PBEsol+D3 gives Sr2CdO2ClBr (I4mm) a hole conductivity effective mass (directional harmonic mean) of 0.604 mₑ.